DFT results

With PBE0, we obtain for Ag2InF5 (space group Cmcm) a calculated band gap of 3.6 eV.
Calculations on WV2O6 (space group C2) with HSE (remark: not the ground state; doubtful) yield a calculated band gap of 0.6 eV.
With HSE06+D3(BJ), we obtain for C8H6BrN3O2 (space group P-1) (pressure: 1 GPa) a calculated band gap of 3.7 eV.
With B3LYP, we obtain for In2Al5GaTe4S4 (space group Cm) ((100)-plane biaxial strain: +3.6%, cell clamped out of plane) a calculated band gap of 1.3 eV.
With r2SCAN+SOC, we obtain for InGa6N7 (space group R3) a calculated band gap of 1.7 eV.
With r²SCAN, we obtain for In2Ga3As4Sb (space group R3m) (on the lattice of In2Ga3P4Sb) (remark: doubtful: the gap is so narrow that the bands may be crossed or inverted) a calculated band gap of 0.1 eV.
With TASK, we obtain for wurtzite beryllium oxide a calculated band gap of 10.0 eV. When it is measured, the band gap is 10.4 eV.
Calculations on carbon tetrafluoride (space group C2/c) with HSE06+D3 yield a calculated band gap of 11.8 eV.
Calculations on silver thioarsenate (space group I-42m) with evGW@r2SCAN yield a calculated band gap of 1.7 eV.
Calculations on C6H12O6Re2S2 (space group P-1) (pressure: 8 GPa) with rVV10 yield a calculated band gap of 1.1 eV.
With PBEsol+D3(BJ)-ATM+SOC, we obtain for Cs2PoBr6 (space group Fm-3m) a calculated band gap of 1.6 eV.
With B3PW91, we obtain for RuGa2 (space group Fddd) ((001)-plane biaxial strain: +1%, cell clamped out of plane) a calculated band gap of 1.0 eV. As measured, unstrained RuGa2 (Fddd) has a band gap of 0.42 eV (thermal gap).
With LDA, we obtain for ordered Ge0.5Si0.5C (space group R3m) a calculated band gap of 0.0 eV.
With M06-HF, we obtain for SrBiO3 (space group P21/c) (+3% biaxial strain in the (010) plane, other dimensions held) a calculated band gap of 6.4 eV.
Calculations on ordered PbGe0.25Si1.75 (space group P3m1) (pressure: 4 GPa) with HSE yield a calculated band gap of 0.0 eV.
Calculations on Re2S2SeTe (space group Pm) with r2SCAN+rVV10 yield a calculated band gap of 0.0 eV.
With r2SCAN+rVV10, we obtain for ε-titanium monoxide (+0.75% equibiaxial strain in (0001)) a calculated band gap of 0.0 eV.
Calculations on HfTiGe2O8 (space group I-4) (-1.6% equibiaxial strain in (001)) with GGA-PBEsol yield a calculated band gap of 2.8 eV.
Calculations on BaMn3O4 (space group Cmmm) (on the lattice of BaCu3O4) with PBEsol+DMFT yield a calculated band gap of 0.6 eV.
With HSE, we obtain for chalcopyrite magnesium germanium arsenide ((100)-plane biaxial strain: +2.4%, cell clamped out of plane) a calculated band gap of 1.2 eV.
Calculations on WAlO4 (space group Imm2) with GGA-PBEsol yield a calculated band gap of 0.0 eV.
With HSEsol+SOC, we obtain for K2AgAuS2 (space group Ama2) a calculated band gap of 0.6 eV.
With TPSS, we obtain for RbTlAu2I4 (space group I222) a calculated band gap of 3.0 eV.
Calculations on Co6Zn2CdSi3 (space group Cmmm) with PBEsol+DMFT yield a calculated band gap of 0.0 eV.